First-principles data

## EuFeCoP$_{2}$ (I-4m2, no. 119)
DFT-r2SCAN results
net magnetic moment: 1.4 μB per atom

## RuCuIn (P4/nmm, no. 129)
DFT-HSE06 results
volume: 15 Å³ per atom

## BaP (P-62m, no. 189)
DFT-HSE06 results
calculated smallest direct gap: 1.338 eV

## ZrPt$_{2}$S$_{2}$Se$_{4}$ (C2/m, no. 12)
r²SCAN+D3(BJ) results
volume: 22 Å³ per atom

## SeOF$_{2}$ (seleninyl fluoride) (P1, no. 1)
DD-r²SCANH results
calculated band gap: 7.3 eV

## KYSSe (R3m, no. 160)
DFT-PBEsol results
volume: 26 Å³ per atom

## ScMnFeCo$_{3}$ (R3m, no. 160)
DFT-PBEsol results
net magnetic moment: 1.6 μB per atom

## SrHg$_{2}$Al$_{2}$ (Fmmm, no. 69)
DFT-r2SCAN results
volume: 23 Å³ per atom

## CoBiS (Pmn2$_{1}$, no. 31), +2.25% (010) biaxial strain, out-of-plane dimension fixed
r²SCAN-L results
density of states within about 0.2 eV of the Fermi level: 0.332 states/eV per atom
energy relative to the unstrained cell: 11.78 meV/atom
mean in-plane stress, positive in tension: 4.729 GPa

## Lu3GaN (Pm-3m)
DFT-r2SCAN results
density of states within about 0.2 eV of the Fermi level: 0.348 states/eV per atom
Drude plasma energy (mean over directions): 3.512 eV
resistivity times mean free path, ρλ (mean over directions): 20.57 10⁻¹⁶ Ω m²

## Sr$_{2}$AuCu (R3m, no. 160)
rSCAN results
remark: doubtful: it includes the strain energy of another functional's geometry
formation energy: -0.4 eV per atom

## In$_{2}$AlP$_{2}$As (Cm, no. 8)
DFT-PBEsol results
remark: doubtful
static dielectric constant: 14